First-principles data

According to MACE-MPA-0 (machine-learned potential), RuCo2NiSi4 in R-3m has an elastic stiffness coefficient c44 of 27.95 GPa, a Hill-averaged Poisson ratio of 0.429, a longitudinal wave velocity of the polycrystalline aggregate of 6.271 km s⁻¹, a transverse sound velocity v_t of the polycrystalline aggregate of 2.212 km s⁻¹ and a Debye temperature from elastic constants of 333.9 K.
According to DFT (PBEsol), SnSi5 in No. 156 has an elastic stiffness coefficient c44 of 43.69 GPa, a Hill-averaged Poisson ratio of 0.256, an empirically estimated Vickers hardness of 6.965 GPa, a longitudinal wave velocity of the polycrystalline aggregate of 6.592 km s⁻¹, a transverse sound velocity v_t of the polycrystalline aggregate of 3.777 km s⁻¹ and a Debye temperature from elastic constants of 444.6 K.
According to PET-OMAD-S (machine-learned potential), TlSbO3 in No. 148 (remark: doubtful: it relaxed to a cell whose proportions differ from the given one's by over 8%) has an elastic stiffness coefficient c44 of 1.63 GPa and a Hill-averaged Poisson ratio of 0.278.
At the PET-MAD-S 1.6 (machine-learned potential) level, ordered In0.5Ga0.5P in No. 115 (on the lattice of InGaAs2) shows an elastic stiffness coefficient c44 of 45.42 GPa, a Hill-averaged Poisson ratio of 0.173, a longitudinal wave velocity of the polycrystalline aggregate of 4.809 km s⁻¹, a transverse sound velocity v_t of the polycrystalline aggregate of 3.024 km s⁻¹ and a Debye temperature from elastic constants of 336.4 K.
According to DFT (PBEsol), Cd2Cs2I3Br3 in No. 166 has an elastic stiffness coefficient c44 of 13.46 GPa, a Hill-averaged Poisson ratio of 0.303, a longitudinal wave velocity of the polycrystalline aggregate of 2.876 km s⁻¹, a transverse sound velocity v_t of the polycrystalline aggregate of 1.530 km s⁻¹ and a Debye temperature from elastic constants of 152.7 K.
At the DFT (PBEsol) level, ZrCe2S6 in No. 164 shows an elastic stiffness coefficient c44 of 33.46 GPa, a Hill-averaged Poisson ratio of 0.374, a longitudinal wave velocity of the polycrystalline aggregate of 5.044 km s⁻¹, a transverse sound velocity v_t of the polycrystalline aggregate of 2.259 km s⁻¹ and a Debye temperature from elastic constants of 272.9 K.
At the PET-OMat-S (machine-learned potential) level, NiCoFe2 in No. 119 shows an elastic stiffness coefficient c44 of 87.91 GPa and a Hill-averaged Poisson ratio of 0.382.
According to PET-OMat-S (machine-learned potential), GaIn2Sb3 in No. 156 has an elastic stiffness coefficient c44 of 16.49 GPa, a Hill-averaged Poisson ratio of 0.286, an empirically estimated Vickers hardness of 2.836 GPa, a longitudinal wave velocity of the polycrystalline aggregate of 3.422 km s⁻¹, a transverse sound velocity v_t of the polycrystalline aggregate of 1.875 km s⁻¹ and a Debye temperature from elastic constants of 191.3 K.